Formula, Symmetry, System, Theory, Remark, "Os-rich equilibrium activation enthalpy of diffusion via V_Os, with its most stable site as the zero of energy [eV]", "Activation energy for Os-vacancy-mediated diffusion at equilibrium under Al-rich conditions, referenced to the most stable site [eV]"
OsAl, Pm-3m, "dissolved Ti, rich limits set by the pure elements or spontaneous vacancies, ignoring other compounds", optB86b-vdW on r2SCAN geometries, the same calculation in r2SCAN missed its lab check; this route is in doubt, 5.40, 3.22